the intermediate in the aqueous cleavage of the Ge-O bond of Ge(GeH3)3-OGeH3 (a cluster model of germanium's native oxide) by F⁻ (3 further explicit waters, etchant at 1 mol/L, associative path; at this point: adduct) was studied in ωB97M-V/SMD//B3LYP-D4, where its WBI of the Ge–O bond to the leaving group equals 0.54, its partial charge on the central Ge from IAO population analysis equals 0.46 e, its intrinsic atomic orbital (IAO) charge of the departing oxygen equals -0.91 e and its Wiberg bond index of the newly formed Ge–F bond equals 0.18.

the intermediate (INT) along the aqueous-phase pathway for Ge–O bond breaking by the OH⁻ anion in the Ge(OGeH3)(OH)2-OGeH3 cluster model of GeO2 (3 further explicit waters, etchant at 1 mol/L, associative path; at this point: adduct) was studied in ωB97M-V/SMD//B3LYP-D4, where its WBI of the Ge–O bond to the leaving group equals 0.66, its partial charge on the central Ge from IAO population analysis equals 1.68 e and its intrinsic atomic orbital (IAO) charge of the departing oxygen equals -0.92 e.